First-principles data

| crystal | system | theory | remark | ⁶⁷Zn NQCC (C_Q) [MHz] | η (EFG) |
|---|---|---|---|---|---|
| InGaZnO4 (amorphous, quench rate = 270 K/ps) | Zn atom (with a share of the trapped electrons; neighbours O at 2.02, 2.04 and 2.19 Å; nearest metal Ga at 2.64 Å; 1.73 Å from the defect) at an O vacancy (charge 0; the missing O was bonded to 1 In, 2 Ga and 1 Zn; nearest metals Ga at 1.5 Å, Zn at 1.7 Å, Ga at 2.4 Å, In at 2.5 Å and In at 3.5 Å) | HSE06 on r2SCAN geometries | such values missed their lab check; a learned potential made the glass | 19.5 | 0.52 |